DFT results

DFT (r2SCAN) predicts that SrMoO3 (space group Imma) has an a of 5.615 Å, a unit-cell parameter b of 7.940 Å, a lattice parameter c of 5.617 Å, a density of 6.141 g/cm3, a ⟨d_NN⟩ of 2.139 Å and a min. O–1NN distance of 1.986 Å. In experiments on SrMoO3 (cubic perovskite, Pm-3m), the density is 6.127 g/cm³ (theoretical density).
hybrid DFT (HSE06) predicts that Cd2Zn4STe2Se3 (space group Cm) has an a of 21.85 Å, a unit-cell parameter b of 4.212 Å, a lattice parameter c of 7.283 Å, a density of 5.310 g/cm3, a ⟨d_NN⟩ of 2.498 Å and a conventional-cell β of 109.4 deg.
DFT (r2SCAN) predicts that Hg2Zn2S3Te (space group Cm) has an a of 13.69 Å, a unit-cell parameter b of 4.132 Å, a lattice parameter c of 7.135 Å, a density of 6.322 g/cm3, a ⟨d_NN⟩ of 2.419 Å and a conventional-cell β of 100.2 deg.
DFT (r2SCAN) gives Nb4CoPt3Al4 (space group Pm) (-0.8% [010] uniaxial strain) an a of 6.606 Å, a unit-cell parameter b of 3.738 Å, a lattice parameter c of 7.500 Å, a density of 10.08 g/cm3, a ⟨d_NN⟩ of 2.511 Å and a min. Pt–1NN distance of 2.409 Å.